tetragonal InMnTi₂ (space group P4/mmm), at 8 GPa
functional: DFT-PBEsol
near-Fermi-level density of states (DOS, window half-width ≈ 0.2 eV): 0.440 states/eV per atom
average Fermi velocity: 2.559 10⁵ m/s

tetragonal AlY₄Sb₅ (space group I4/m)
functional: BEEF-vdW
near-Fermi-level density of states (DOS, window half-width ≈ 0.2 eV): 0.345 states/eV per atom

hexagonal CrMoRu₂N₄ (space group P-6m2)
functional: PBEsol+DMFT
computed E_gap: 0.00 eV

tetragonal Pb₂GaFe₅ (space group I4/mmm)
functional: PET-OMat-S (machine-learned potential)
C44: 41.11 GPa
Voigt-Reuss-Hill Poisson ratio ν_VRH: 0.326
longitudinal wave velocity of the polycrystalline aggregate: 3.443 km s⁻¹
aggregate shear-wave velocity V_S: 1.752 km s⁻¹
Θ_D (elastic): 234.0 K

LuBiO2 (space group R-3m), -1.5% uniaxial strain along [0001]
functional: DFT-r2SCAN
mean transverse normal strain: 0.370 %

Zn4O3S (space group I-42m), +0.8% uniaxial strain along [110]
functional: optB88-vdW
directional harmonic mean hole mass ⟨1/m_h*⟩⁻¹: 0.435 m0

monoclinic ordered Hf₀.₈Zr₀.₂S₁.₆Te₀.₄ (space group C2/m), at 0.5 GPa
functional: SCAN+rVV10
near-Fermi-level density of states (DOS, window half-width ≈ 0.4 eV): 0.158 states/eV per atom

rhombohedral Ge₂Se₃ (space group R-3)
functional: rev-vdW-DF2
density: 5.374 g cm⁻³
mean NN distance: 2.649 angstrom
lattice parameter a: 6.680 angstrom
cell length c: 18.33 angstrom
Se-site bond length averaged over the 3 nearest neighbours: 2.672 angstrom

monoclinic AgPdF₄ (space group C2/m)
functional: DFT-HSE06
ΔE_f: -1.25 eV per atom

monoclinic magnesium metagermanate (MgGeO₃) (space group P2₁/m), -1.5% axial strain in the [010] direction
functional: HSE06+BSE
lowest direct exciton binding energy: 0.730 eV
lowest bright exciton energy: 4.772 eV
n at 589 nm including e–h interaction: 1.798
expt.: unstrained MgGeO3 (phase not stated): refractive index = 1.741 (at 589 nm, least principal value)

KLuFeCl6 (space group P312)
functional: SevenNet-l3i5 (machine-learned potential)
incompressibility: 19 GPa

TaNi (space group Pnma)
functional: PET-OMat-S (machine-learned potential)
arithmetic mean of the Voigt and Reuss shear moduli: 49.48 GPa
Young's modulus (Voigt–Reuss–Hill average): 137.1 GPa
Voigt-Reuss-Hill Poisson ratio ν_VRH: 0.386
longitudinal wave velocity of the polycrystalline aggregate: 4.427 km s⁻¹
aggregate shear-wave velocity V_S: 1.909 km s⁻¹
Θ_D (elastic): 262.4 K